Simulation summary

## Ni3Cu (space group Cmmm)
DFT (r2SCAN) results
unscreened Drude plasma frequency ħω_p: 6.91 eV
lowest principal unscreened plasma frequency: 6.29 eV
energy of the lowest plasmon mode: 4.91 eV
width of the transparent region above the plasmon frequency: 0.00 eV
quasi-static Q_LSPR (−ε1/ε2) at 633 nm: 0.69
solar-weighted absorptance of an optically thick sample: 27 %

## RhPtB (space group Fdd2)
DFT (r2SCAN) results
density of states at the Fermi level with spin-orbit coupling: 0.48 per eV per atom
E_coh (SOC): 5.86 eV per atom